DFT results

clean Si(001)-(2×1) with its surface layer replaced by P, neutral S atom on Si's site, in-plane supercell area 2.36 nm²
functional: rev-vdW-DF2//r2SCAN+rVV10
remark: r2SCAN+rVV10 missed its lab check; includes a rearrangement of the surface; may include the trapping of the dopant's carrier
segregation energy from the ninth atomic layer to the second atomic layer (negative if favourable): -0.46 eV
segregation energy from the ninth atomic layer to the third atomic layer (between the dimer rows) (negative if favourable): -0.03 eV